Calculations on an O atom (bonded to 4 In; 3.49 Å from the defect) at interstitial H (charge +1; as a hydroxyl; nearest metals Zn at 2.5 Å, In at 2.8 Å, In at 2.9 Å, In at 3.0 Å and In at 3.0 Å) in amorphous mixed oxide of indium, gallium and zinc in the atomic proportions 10:1:1 with LAK on r²SCAN geometries (remark: such values missed their lab check; a learned potential made the glass; the structure isn't a minimum in HSE06; includes a lasting rearrangement of the glass) yield a C_Q(¹⁷O) of -2.92 MHz.
Calculations on an O atom (bonded to 3 In; to 4 In without the defect; 2.73 Å from the defect) at an O vacancy with one H 3.2 Å away (charge -1; as H on metal; the missing O was bonded to 4 In; the metals nearest to the vacant site are In at 1.8 Å, In at 1.8 Å, In at 2.4 Å, In at 3.8 Å and In at 3.8 Å) in a-InGaO (In:Ga = 3:1) with HSE06 on r²SCAN geometries (remark: such values missed their lab check; a learned potential made the glass; metals trap two of the electrons, and in HSE06 such forms are almost never as stable as charge +1) yield a C_Q(¹⁷O) of 5.24 MHz.
With HSE06 on r²SCAN geometries, we obtain for an O atom (bonded to 4 In at 2.10 to 2.49 Å) (the lower in coupling of 2 such) in amorphous In2O3 (a-In2O3) (melt-quench model no. 6, without defects) (remark: such values missed their lab check; a learned potential made the glass) a C_Q(¹⁷O) of 2.54 MHz.
Calculations on an O atom (bonded to 3 Ga at 1.83 to 2.11 Å) in a-GaZnO (Ga:Zn = 1:1) (melt-quench model no. 7, without defects) with r2SCAN meta-GGA (remark: such values missed their lab check; a learned potential made the glass) yield a C_Q(¹⁷O) of 5.23 MHz and a quadrupolar asymmetry parameter ηQ of 0.38.
With HSE06 on r²SCAN geometries, we obtain for an O atom (of a hydroxyl; neighbours Ga at 1.85 Å (which has 4 O), Zn at 2.00 Å (4 O), Zn at 2.32 Å (5 O); H at 1.002 Å; 1.0 Å from the defect) at interstitial H (charge +1; as a hydroxyl; nearest metals Zn at 2.2 Å, Ga at 2.5 Å, Zn at 2.5 Å, Zn at 2.9 Å and Ga at 3.0 Å) in a-GaZnO (Ga:Zn = 1:2) (remark: such values missed their lab check; a learned potential made the glass; the sign means little, as η is near 1) a C_Q(¹⁷O) of 4.88 MHz and a quadrupolar asymmetry parameter ηQ of 0.93.
With r2SCAN meta-GGA, we obtain for an O atom (bonded to 1 In, 1 Ga and 2 Zn; 3.49 Å from the defect) at interstitial H (charge -1; as a hydroxyl; nearest metals Ga at 2.4 Å, Ga at 2.5 Å, In at 2.6 Å, In at 2.7 Å and Zn at 3.2 Å) in amorphous In-Ga-Zn oxide (In:Ga:Zn = 3:1:2) (remark: such values missed their lab check; a learned potential made the glass; it may ionize in a larger cell; metals trap two of the electrons, and in HSE06 such forms are almost never as stable as charge +1; the sign means little, as η is near 1) a C_Q(¹⁷O) of -3.49 MHz and a quadrupolar asymmetry parameter ηQ of 0.95.
With LAK on r²SCAN geometries, we obtain for an O atom (bonded to 4 In; 3.56 Å from the defect) at interstitial H (charge -1; as a hydroxyl; nearest metals Zn at 2.4 Å, In at 2.6 Å, In at 2.6 Å, In at 2.7 Å and In at 2.9 Å) in amorphous In-Zn oxide (In:Zn = 5:1) (remark: such values missed their lab check; a learned potential made the glass; metals trap two of the electrons, and in HSE06 such forms are almost never as stable as charge +1; includes a lasting rearrangement of the glass) a C_Q(¹⁷O) of -2.42 MHz.
With r2SCAN meta-GGA, we obtain for an O atom (bonded to 3 In and 1 Zn at 1.97 to 2.31 Å) in amorphous mixed oxide of indium, gallium and zinc in the atomic proportions 4:1:1 (melt-quench model no. 5, without defects) (remark: such values missed their lab check; a learned potential made the glass) a C_Q(¹⁷O) of -0.91 MHz and a quadrupolar asymmetry parameter ηQ of 0.78.
Calculations on an O atom (bonded to 2 In and 1 Zn; 2.71 Å from the defect) at an O vacancy (charge 0; the missing O was bonded to 3 In and 1 Zn; nearest metals In at 1.7 Å, Zn at 1.8 Å, In at 2.1 Å, In at 2.6 Å and Zn at 3.5 Å) in amorphous In-Ga-Zn oxide (In:Ga:Zn = 2:1:2) with r2SCAN meta-GGA (remark: such values missed their lab check; a learned potential made the glass) yield a C_Q(¹⁷O) of 5.66 MHz and a quadrupolar asymmetry parameter ηQ of 0.79.
Calculations on an O atom (bonded to 4 Zn; 3.08 Å from the defect) at an O vacancy with one H 2.2 Å away (charge -1; as H on metal; the missing O was bonded to 1 In and 3 Zn; the metals nearest to the vacant site are Zn at 1.6 Å, In at 1.9 Å, Zn at 2.1 Å, Zn at 2.2 Å and Zn at 3.2 Å) in a-InZnO (In:Zn = 1:3) with HSE06 on r²SCAN geometries (remark: such values missed their lab check; a learned potential made the glass; the structure isn't a minimum in HSE06; it may ionize in a larger cell; metals trap two of the electrons, and in HSE06 such forms are almost never as stable as charge +1) yield a C_Q(¹⁷O) of 3.26 MHz.
With LAK on r²SCAN geometries, we obtain for an O atom (bonded to 3 Ga; 2.63 Å from the defect) at an O vacancy with one H 3.6 Å away (charge -1; as H on metal; the missing O was bonded to 2 Ga and 1 Zn; the metals nearest to the vacant site are Ga at 1.5 Å, Ga at 1.6 Å, Zn at 2.1 Å, Ga at 3.2 Å and Ga at 3.2 Å) in a-GaZnO (Ga:Zn = 2:1) (remark: such values missed their lab check; a learned potential made the glass; metals trap two of the electrons; includes a lasting rearrangement of the glass) a C_Q(¹⁷O) of 4.43 MHz.
Calculations on an O atom (neighbours Ga at 1.81 Å (which has 4 O), Ga at 1.85 Å (5 O), Ga at 1.96 Å (3 O); 2.5 Å from the defect) at an O vacancy (charge 0; the missing O was bonded to 2 Ga; nearest metals Ga at 1.4 Å, Ga at 1.6 Å, Ga at 2.7 Å, Ga at 3.6 Å and Ga at 3.6 Å) in amorphous Ga2O3 with LAK on r²SCAN geometries (remark: such values missed their lab check; a learned potential made the glass) yield a C_Q(¹⁷O) of 6.43 MHz and a quadrupolar asymmetry parameter ηQ of 0.37.
With HSE06 on r²SCAN geometries, we obtain for an O atom (bonded to 3 In and 1 Ga at 1.91 to 2.52 Å) in a-InGaO (In:Ga = 2:1) (melt-quench model no. 4, without defects) (remark: such values missed their lab check; a learned potential made the glass; the sign means little, as η is near 1) a C_Q(¹⁷O) of 3.11 MHz.
With HSE06 on r²SCAN geometries, we obtain for an O atom (bonded to 2 In, 1 Ga and 1 Zn; 3.27 Å from the defect) at interstitial H (charge -1; as a hydroxyl; nearest metals In at 2.5 Å, In at 2.5 Å, Zn at 2.9 Å, In at 2.9 Å and Zn at 3.0 Å) in amorphous mixed oxide of indium, gallium and zinc in the atomic proportions 2:1:3 (remark: such values missed their lab check; a learned potential made the glass; metals trap two of the electrons, and in HSE06 such forms are almost never as stable as charge +1; includes a lasting rearrangement of the glass) a C_Q(¹⁷O) of -2.03 MHz.
With HSE06 on r²SCAN geometries, we obtain for an O atom (bonded to 2 In, 1 Ga and 1 Zn; 3.35 Å from the defect) at interstitial H (charge +1; as a hydroxyl; nearest metals Zn at 2.5 Å, In at 2.7 Å, Zn at 2.7 Å, In at 2.8 Å and Ga at 3.1 Å) in amorphous mixed oxide of indium, gallium and zinc in the atomic proportions 2:3:1 (remark: such values missed their lab check; a learned potential made the glass; includes a lasting rearrangement of the glass) a C_Q(¹⁷O) of 1.55 MHz.
With HSE06 on r²SCAN geometries, we obtain for an O atom (bonded to 4 Ga at 1.83 to 2.10 Å) in amorphous In-Ga oxide (In:Ga = 1:2) (defect-free, quenched sample 8) (remark: such values missed their lab check; a learned potential made the glass) a C_Q(¹⁷O) of -2.93 MHz.